First-principles data

Within RPBE//r²SCAN+rVV10, the reaction MoO2(acac)2 → MoO2(acac)* + acac* (MoO2(acac)2 = bis(acetylacetonato)dioxomolybdenum) on clean Ru(0001) surface (simulation cell cross-section 1.57 nm²) (remark: r2SCAN+rVV10 missed its lab check on barriers; a higher saddle may lie on the way; an unconfirmed saddle) is found to have a transition-state energy referenced to the reactants at infinite separation of 0.68 eV. The reaction O-H* + ZrCl4 → O-ZrCl3* + HCl at a full inhibitor layer of butanethiol (bound by BuSH + OH* → C4H9S* + H2O; 3.3 per nm²) on amorphous HfO2 with 6.7 OH/nm² (simulation cell cross-section 1.19 nm²) was studied in r²SCAN+rVV10 (remark: not checked against measurements; from a constrained structure, not a true saddle; one patch of a glass that a learned potential made), where its transition-state energy referenced to the reactants at infinite separation equals -0.76 eV, its E_TS − E_IS, with the adsorbed state as initial state (IS) equals 0.80 eV and its ΔE_TS, inhibited minus uninhibited surface, each at its best site equals 0.91 eV. The reaction NiCp2 → C10H9Ni* + H* (by C-H scission; NiCp2 = bis(cyclopentadienyl)nickel) at a full inhibitor layer of aniline (bound by aniline → C6H6N* + ½ H2; 5.4 per nm²) on clean Cu(111) surface (simulation cell cross-section 1.48 nm²) was studied in rev-vdW-DF2//r²SCAN+rVV10 (remark: not checked against measurements; a surface atom is drawn up, over an unknown barrier; from a constrained structure, not a true saddle; its electronic state is in doubt), where its transition-state energy referenced to the reactants at infinite separation equals 2.48 eV, its E_TS − E_IS, with the adsorbed state as initial state (IS) equals 2.85 eV and its ΔE_TS, inhibited minus uninhibited surface, each at its best site equals 2.35 eV. Within r²SCAN+rVV10, the reaction RuO4 → RuO3* + O* at a full inhibitor layer of 1-hexyne (bound by BuCCH → C6H9* + ½ H2; 5.6 per nm²), less one molecule per cell, on clean (100) surface of TiN (simulation cell cross-section 1.78 nm²) (remark: not checked against measurements; a surface atom is drawn up, over an unknown barrier; its electronic state is in doubt; the inhibitors move aside, over an unknown barrier; the top may be a constrained point on the way into the layer; the top of the way in, as none of the reaction's own was located) is found to have a transition-state energy referenced to the reactants at infinite separation of -0.80 eV and a ΔE_TS, inhibited minus uninhibited surface, each at its best site of 6.19 eV. The reaction [C2H3O2]* + MoO2(acac)2 → acac* + [C2H3O2]MoO2(acac)* (MoO2(acac)2 = bis(acetylacetonato)dioxomolybdenum) at a full inhibitor layer of acetic acid (bound by AcOH → C2H3O2* + ½ H2; 7.4 per nm²) on clean W(110) surface (simulation cell cross-section 1.48 nm²) was studied in optB88-vdW//r²SCAN+rVV10 (remark: not checked against measurements; a surface atom is drawn up, over an unknown barrier; from a constrained structure, not a true saddle), where its transition-state energy referenced to the reactants at infinite separation equals 5.84 eV and its E_TS − E_IS, with the adsorbed state as initial state (IS) equals 6.85 eV. The reaction Mo(MeCp)(CO)2(NO) → Mo(MeCp)(CO)(NO)* + CO (Mo(MeCp)(CO)2(NO) = dicarbonyl(methylcyclopentadienyl)(nitrosyl)molybdenum) at a full inhibitor layer of (dimethylamino)trimethylsilane (bound by SiMe3(NMe2) + H* → SiC3H9* + C2H7N; 2.8 per nm²) on amorphous SiO2 with 4.1 OH per nm² (1.45 nm² cell) was studied in optB88-vdW//r²SCAN+rVV10 (remark: not checked against measurements; one patch of a glass that a learned potential made; the slab has a lower form), where its transition-state energy referenced to the reactants at infinite separation equals 1.65 eV, its E_TS − E_IS, with the adsorbed state as initial state (IS) equals 2.42 eV, its ΔE_TS, inhibited minus uninhibited surface, each at its best site equals 0.97 eV, its energy of the adsorbed products relative to the separated reactants equals 1.27 eV and its reaction energy including product desorption, relative to the separated reactants equals 1.44 eV.